Calculated properties

compound, system, theory, remark, adsorption energy before reaction (negative if bound) [eV], reaction energy (from the separated reactants to the separated products) [eV], "reaction energy (from the separated reactants to the adsorbed products, before desorption) [eV]", desorption energy of the gaseous product [eV]
H-terminated Si(111) (one H per surface Si atom), "etch step (*Si)SiBr3 + HCl(g) → *SiH + SiBr3Cl(g) (HCl breaking the last Si-Si back bond), A_cell = 1.15 nm²", RPBE//r2SCAN+rVV10, not checked against measurements, 0.04, -1.01, -0.92, -0.10